crystal & space group & case & method & remark & result & experiment \\
\hline
InAs (space group F-43m) doped with Be to 1.1×10²¹ cm⁻³ (6.25% substitution of In) & - & periodic array of neutral dopants, at the undoped r2SCAN+rVV10 lattice, no spin-orbit coupling & TASK on r²SCAN geometries & not checked against measurements & penetration of the Fermi level into the valence band 0.280 eV; conduction band edge energy measured from the Fermi level 0.999 eV & - \\
ZB gallium monoarsenide & - & B–O complex (B$_\text{Ga}$–O$_\text{As}$), in its lowest form at each charge & HSE & - & P$_{min}$ (q = -1, E$_{F}$ at VBM), lowest principal value of the elastic dipole tensor P$_{ij}$ (P > 0 for expansion) -22.7 eV; median eigenvalue of P$_{ij}$ for q = -1 and E$_{F}$ = E$_{v}$ (positive = lattice expansion) -11.3 eV; largest principal value of the elastic dipole tensor in charge state -1 with the Fermi level at the VBM (positive for lattice expansion) -1.5 eV & - \\
H loss from cyclo[CCCCHCH(O)CH]* to the surface, giving cyclo[CCCCCH(O)CH]* + H*, on Mo(110) & - & - & rev-vdW-DF2 & - & d(C–H) at the transition state for the bond being cleaved 1.56 Å; magnitude of the TS imaginary frequency with the slab atoms held fixed 1134 cm⁻¹; q$_{ads}$(TS), net Bader charge -2.85 e; ZPE correction to the forward barrier -0.18 eV & - \\
gaseous XeF2⁺ & - & doublet, cation of: xenon difluoride & ωB97X-D3(BJ) & - & Xe–F distance (center to ligand) 1.907 Å; F–Xe–F angle 152 deg & - \\
diamond (carbon) & - & vacancy–H complex (V$_\text{C}$–H$_\text{i}$), charge 0, spin 3/2, about C3v symmetry, nucleus: C with 4 C at 1.54 Å, 2.52 Å from the atom with the most spin, mean of 3 alike, the lower in isotropic coupling's size of 2 such & HSE & a state with opposed spins is lower; not HSE06's ground state & ¹³C isotropic hyperfine parameter a$_{iso}$ 3.95 MHz; dipolar ¹³C hyperfine coupling constant T (A∥ = a$_{iso}$ + 2T) -0.41 MHz; ∫(ρ↑ − ρ↓) dV over the atom's Voronoi cell 0.014 electrons; l = 0 projected spin population in the atom's PAW sphere 0.002 electrons; PAW-sphere p spin population of the atom 0.009 electrons & - \\
diffusion of subsurface H toward the stepped Ir(211) surface & - & the most weakly bound atom of an adsorbed layer of 9.6 H atoms/nm² (7 per cell), with the others left on the surface, from its most stable site up to 2.15 Å deep to that on the surface, no tunneling & BEEF-vdW + harmonic transition-state theory on rescaled rev-vdW-DF2 geometries and vibrations & not checked against measurements & log₁₀[k(200 °C)/s⁻¹] 12.4; log₁₀[k(300 °C)/s⁻¹] 12.5; log₁₀[k(400 °C)/s⁻¹] 12.6 & - \\
amorphous SiO2 with 4.1 OH per nm², carrying the product of O-H* + Mo(C6H6)2 → O-Mo(C6H6)(C6H6·H)* & - & reaction Mo(C6H6)(C6H6·H)* + H2 → MoH(C6H6)* + C6H6·H2, 1.45 nm² cell & r²SCAN+rVV10 & not checked against measurements; one patch of a glass that a learned potential made; the precursor's own reaction is doubtful; the slab has a lower form & reaction energy from the separated reactants to the adsorbed products 0.19 eV; ΔE, separated reactants → separated products 1.67 eV; by-product desorption energy 1.48 eV & - \\
amorphous In-Ga-Zn oxide (In:Ga:Zn = 4:1:1) & - & O atom (neighbours Ga at 1.86 Å (which has 4 O), In at 2.10 Å (5 O), In at 2.20 Å (6 O); 2.3 Å from the defect) at interstitial H (charge 0; as H on metal; nearest metals In at 2.2 Å, In at 2.6 Å, Ga at 2.6 Å, In at 2.7 Å and In at 3.0 Å) & r²SCAN & a learned potential made the glass; the structure isn't a minimum in HSE06; this form is never the stable one in HSE06 & one-third of the trace of the ¹⁷O hyperfine tensor -22.2 MHz; principal value of A(¹⁷O) with the smallest magnitude -9.9 MHz; principal ¹⁷O HFCC (middle in magnitude) -10.3 MHz; largest-magnitude ¹⁷O A-tensor principal component -46.4 MHz & - \\
intact Zn–O bond near the amorphous HfO$_{2}$/amorphous InGaZnO$_{4}$ interface & - & 0.4 Å into the amorphous HfO2 from interface 1, total charge 0, reaction: among the atoms of Zn-O + HF, a step that breaks Ga-O, Ga-O, Zn-O, Zn-O, O-H, Hf-O and Hf-O and forms Zn-O, O-H and Hf-O & RPBE + transition-state theory with a kT/h prefactor & one path at one site in one model; a more direct path may be much lower; more than one step, with one saddle converged; not checked against measurements & log10 of the ZPE-corrected forward rate constant in s⁻¹ at 125 °C -6.9; log10 of the ZPE-corrected forward rate constant in s⁻¹ at 400 °C 1.4; log10 k_−1 (k_−1 in s⁻¹, reverse step, ZPE-corrected) at 125 °C -6.5; log10 k_−1 (k_−1 in s⁻¹, reverse step, ZPE-corrected) at 400 °C 1.7 & - \\
Pt_3 on clean α-Al$_{2}$O$_{3}$(0001) & - & unreacted with the surface & rev-vdW-DF2 & the same calculation in r2SCAN+rVV10 missed its lab check; the flat form isn't level & energy of the heaped or upright form less the flat-lying form 0.21 eV & - \\
non-crystalline HfO$_{2}$ with 6.7 surface OH groups per square nanometer & - & reaction O-[C6H11]* + Ru(EtCp)2 → O-Ru(EtCp)* + [C6H11]EtCp (Ru(EtCp)2 = bis(ethylcyclopentadienyl)ruthenium) at a full inhibitor layer of 3-hexyne (bound by hexyne + H* → C6H11*; 2.5 per nm²), less one molecule per cell,, 1.19 nm² cell & r²SCAN+rVV10 & not checked against measurements; crowded by its periodic images; one patch of a glass that a learned potential made & barrier height measured from the adsorbed state 3.44 eV & - \\
disilicon dinitride oxide & Cmc2$_{1}$, orthorhombic & B–vacancy complex (B$_\text{Si}$–V$_\text{N}$), charge 0, C1 symmetry, local vibrational mode: the highest of 2, mainly a stretch of O-B & HSE06 at r²SCAN's lattice & its lab check passed, but had no case like this; may lie within the host's longitudinal optical band & mode frequency (harmonic) 1265 cm⁻¹ & - \\
the aqueous cleavage of the Ge-Si bond of GeHF2-SiH3 (a cluster model of SiGe) by water & - & 3 further explicit waters, in pure water, associative path & ωB97M-V/SMD//B3LYP-D4 & this method missed its lab check; ωB97M-V's barriers for Ge and SiGe are far above those from measured etch rates & ΔG‡ at 25 °C (maximum rise in G from the reactants or any prior minimum) 165.8 kJ/mol; log₁₀(k$_{TST}$/s⁻¹) per bond (pure H₂O, 25 °C) -16.2 & - \\
monoclinic zirconium(IV) oxide & - & native O interstitial (O$_\text{i}$), charge +1, spin 1/2, about C1 symmetry, nucleus: O with 3 Zr at 2.06 to 2.15 Å and 1 O at 2.32 Å, 2.32 Å from the atom with the most spin & r²SCAN on HSE06 geometries & this charge is never the stable one; in a test radical the isotropic part was over 25% off the all-electron value & ¹⁷O hyperfine coupling (A$_{xx}$ + A$_{yy}$ + A$_{zz}$)/3 -26.3 MHz; oxygen-17 anisotropic hyperfine constant b, defined by A∥ = a + 2b -18.7 MHz & - \\
Si$_{0.5}$Ge$_{0.5}$(100) passivated with OH on the Si end and H on the Ge end of every dimer, switching sides from one dimer to the next in the row & - & O atom (in ClMoO2; bonded to Mo; accepting an H bond from O; one of 2 alike) of the adsorbed product of the step O-H* + MoO2Cl2 → O-MoO2Cl* + HCl, coverage 0.82 per nm² & r²SCAN on r²SCAN+rVV10 geometries & one random arrangement of the alloy; the product may have lower forms; less sure, as electrons probably drifted into a level that the hole pulls down & q$_{Bader}$(O) with the core hole (hole charge included) -0.58 e; core-hole-induced increase in the adsorbate's Bader electron count (overestimates CT) 0.51 & - \\
amorphous In-Ga-Zn oxide (In:Ga:Zn = 1:3:6) & - & O atom (bonded to 1 Ga and 2 Zn; 3.21 Å from the defect) at interstitial H (charge +1; as a hydroxyl; nearest metals Zn at 2.4 Å, Zn at 2.5 Å, Zn at 2.5 Å, Zn at 2.6 Å and Ga at 2.8 Å) & HSE06 on r²SCAN geometries & such values missed their lab check; a learned potential made the glass & oxygen-17 quadrupolar coupling C_Q 5.19 MHz & - \\
anation of [YF$_{2}$(H$_{2}$O)$_{6}$]⁺ by F⁻ to form [YF$_{3}$(H$_{2}$O)$_{4}$] + 2 H$_{2}$O in aqueous medium & - & - & PBE0-D3(BJ)/SMD//B3LYP-D4 with no outer waters & the same calculation in ωB97M-V/SMD missed its lab check; the method's mean absolute error on like measurements is 8.8 log units & decadic logarithm of the complexation constant at 25 °C 15.8 & - \\
bare Ru(0001) versus amorphous HfO2 with 6.7 OH per nm² & - & initial uptake of HfI4 after the inhibitor butanal (100 Pa; a layer with a one-molecule gap in each cell wherever it stays), precursor at 10 Pa & transition-state theory on rev-vdW-DF2//r²SCAN+rVV10 (no better than guessing on published processes) & this method missed its lab check on sticking probabilities; first steps on ideal surfaces, not a film's selectivity; one patch of a glass that a learned potential made; this approach missed its lab check on selectivity; uptake on HfO2 is rough; uptake on Ru(0001) may be too high & log10 of the uptake rate ratio of Ru(0001) to HfO$_{2}$ at 150 °C 0.0; log10 of the uptake rate ratio of Ru(0001) to HfO$_{2}$ at 250 °C 0.0; log10 of the uptake rate ratio of Ru(0001) to HfO$_{2}$ at 350 °C 0.0 & - \\
Ru(0001), with a full layer of H in fcc hollows & - & aniline adsorbed, 1.01 nm² cell & transition-state theory on r²SCAN+rVV10 & not checked against measurements & Arrhenius E$_{a}$ for molecular desorption at 250 °C 0.71 eV; log10 of the pre-exponential factor for molecular desorption in s⁻¹ at 250 °C 16.7; log10 of the rate coefficient for molecular desorption in s⁻¹ at 150 °C 8.2; log10 of the rate coefficient for molecular desorption in s⁻¹ at 250 °C 9.8; log10 of the rate coefficient for molecular desorption in s⁻¹ at 350 °C 10.9; log10 of the rate coefficient for molecular desorption in s⁻¹ at 450 °C 11.7 & - \\
wurtzite gallium mononitride & - & H dopant on a N site (H$_\text{N}$) & DD-RSH-CAM & - & H–Ga nearest-neighbour bond length for charge +2 2.07 Å; off-center distance of the H dopant, charge state +2 0.07 Å; H–Ga nearest-neighbour bond length for charge 0 1.65 Å; off-center distance of the H dopant, charge state 0 1.19 Å & - \\
free-standing TiO$_{2}$ in the rutile structure (P42/mnm, (001) slab, thickness = 10 cation layers) & - & at -2% biaxial strain, bare & r²SCAN+rVV10 & not checked against measurements & interlayer spacing between cation layers 1 and 2 (numbered from the surface with the higher vacuum level) 0.822 Å; interlayer spacing between cation layers 2 and 3 (numbered from the surface with the higher vacuum level) 2.089 Å; interlayer spacing between cation layers 3 and 4 (numbered from the surface with the higher vacuum level) 1.075 Å; interlayer spacing between cation layers 4 and 5 (numbered from the surface with the higher vacuum level) 1.902 Å; interlayer spacing between cation layers 5 and 6 (numbered from the surface with the higher vacuum level) 1.139 Å; interlayer spacing between cation layers 6 and 7 (numbered from the surface with the higher vacuum level) 1.901 Å & - \\
hydrogenated a-SiCN containing 39 atom % H (Si$_{36}$N$_{22}$C$_{28}$H$_{54}$ supercell) & - & reaction Si-N + HBr → Si-Br + H-N of one molecule with one Si-N bond, at one 1.77 Å bond picked as typical, with the attacked Si bonded to 1 N and 3 C, and the leaving N to 3 Si at angles of 113° and 119° to the bond & transition-state theory on r²SCAN+rVV10 & not checked against measurements; the glass is a bond-switching model; may be several orders of magnitude too high; the highest of 2 saddles; rough, as the saddle's unstable mode wasn't resolved; no tunnelling or back reaction & log10 of the number of reactions per bond per second at 25 °C when equilibrated with the gas at 1 bar -14.5 & - \\
MoIr$_{3}$ & P6$_{3}$/mmc, hexagonal & - & RPBE & - & a 5.5586 Å; unit cell dimension c 4.4307 Å & a = 5.487, c = 4.385 Å (MgCd3 type) \\
non-polar orthorhombic (Pbcn) HfO2 with Ta on 3.12% of the cation sites and N on 1.56% of the anion sites & - & stress-free, one quasi-random Hf31TaO63N cell & r²SCAN+rVV10 & - & N effective coordination number 2.5; average bond length of N 1.993 Å & - \\
fully strained (unrelaxed in-plane) epitaxial Cu layer on Rh(100) & - & 2 monolayers & r²SCAN+rVV10 & - & E$_{vac}$ − E$_{F}$ 4.55 eV; minimum first-layer–substrate Rh distance 2.62 Å; first-layer Bader charge per atom 0.09 e; layer-resolved Hirshfeld spin moment per atom of the top layer, absolute value 0.00 Bohr magnetons; surface d-band center vs. E$_{F}$, top layer -2.25 eV & - \\
solid Mo(C5H4tBu)2Br2 & - & molecular crystal, space group P21212, 2 formula units per primitive cell & r²SCAN+rVV10//rev-vdW-DF2 & the same calculation in rev-vdW-DF2 missed its lab check on differences between like compounds & E$_{sub}$ (no ZPE or thermal corrections) 162.2 kJ/mol; enthalpy of sublimation at 298 K 157.6 kJ/mol & - \\
reduced-density amorphous InGaZnO$_{4}$ (ρ = 4.75 g cm⁻³) & - & O atom (bonded to 2 In and 1 Ga; 2.99 Å from the defect) at an O vacancy holding one H (charge -1; as H on metal; the missing O was bonded to 2 In and 1 Zn; nearest metals Zn at 1.8 Å, In at 2.3 Å, In at 2.3 Å, Ga at 3.2 Å and Ga at 3.7 Å) & r²SCAN & not checked against measurements; a learned potential made the glass; metals trap two of the electrons, and in HSE06 such forms are almost never as stable as charge +1; without the cell's charged background, about 0.2 eV higher per unit of positive charge; with the core hole its sign may differ & O 1s BE shift (initial state only) vs. mean O BE of the defect-free film 0.37 eV; initial-state ΔBE(O 1s) vs. the same atom without the defect -0.24 eV & - \\
polar orthorhombic (Pca21) Hf0.5Zr0.5O2 with Gd on 6.25% of the cation sites, Ce on 3.12% of the cation sites and compensating vacancies on 1.56% of the O sites & - & stress-free, one quasi-random Zr15Hf14Gd2CeO63 cell, single domain, axis 1 the long one and 3 along the polarization as counted from fluorite & r²SCAN & not checked against measurements & piezoelectric charge coefficient (d33) -1.8 pm/V; piezoelectric charge coefficient (d31) -2.7 pm/V; piezoelectric charge coefficient (d32) -2.6 pm/V; piezoelectric charge coefficient (d15) -2.6 pm/V; piezoelectric charge coefficient (d24) 8.0 pm/V; effective piezoelectric coefficient d33,f of a clamped film along c -3.44 pm/V & - \\
near-interface O vacancy in HfO$_{2}$/SiO$_{2}$/strained Si$_{0.5}$Ge$_{0.5}$(001) (in-plane lattice constant of Si) & - & 2.2 Å into the amorphous SiO2 from interface 1, the upper (001) face of Si0.5Ge0.5 against SiO2, at a site bonded to 2 Si & HSE & one site in one model; shallow levels aren't counted & stable charge state across the Si$_{0.5}$Ge$_{0.5}$ band gap 0.00 e & - \\
amorphous SiOₓ with x = 1.75 (modelled as Si40O70) & - & one H2O molecule, at one cell's bottleneck, in a ring of 7 Si and 6 O atoms, centred 1.98 Å from the nearest atom of the undisturbed glass, closest contact H to O 1.80 Å, at the transition state & r²SCAN+rVV10 & the glass is a bond-switching model & 7th highest harmonic frequency of the guest (host atoms fixed) 310 cm⁻¹; 8th highest harmonic frequency of the guest (host atoms fixed) 250 cm⁻¹ & - \\
Co monomer on a monolayer of Ni strained pseudomorphically to Cu(100) & - & - & GGA-PBEsol & the added element's arrangement is assumed & energy change upon incorporation by exchange with a surface atom 0.166 eV & - \\
zinc-blende AlAs & F-43m & interstitial F & DD-RSH-CAM & a lower state may be missing; this method missed its lab check & q$_{max}$ (stable charge states) 1 e; lower limit of the stable charge states -1 e & - \\